Computed values

As measured, Cs2BaCl4 (I-43d) has a density of 3.75 g/cm³ (Eu-doped). Cs2BaCl4 (Pnma) was studied in r2SCAN+rVV10, where its density equals 3.41 g/cm3, its energy relative to the most stable decomposition products equals 90 meV atom⁻¹ and its E_coh per atom equals 3.84 eV/atom.

PbHg2CdF6 (P4/nmm) was studied in r2SCAN, where its E_f equals -2.04 eV/atom.

Within r2SCAN, K2AuAs (Cmcm) is found to have a density of 4.93 g/cm3, an energy relative to the most stable decomposition products of -56 meV atom⁻¹ and an E_coh per atom of 2.62 eV/atom.

IrB (Cmcm) (no spin) was studied in r2SCAN, where its volume equals 11.5 A^3/atom.